With PET-OMAD-S (machine-learned potential), we obtain for a tetragonal Ir2Hf2La(100) slab (I4/mmm, No. 139) (8.9 Å film) an E_surf of 1.5 J/m2.

With DFT (r2SCAN), we obtain for a tetragonal RuWTi2(110) slab (P4/mmm, No. 123) (4.3 Å film) an E_surf of 2.6 J/m2.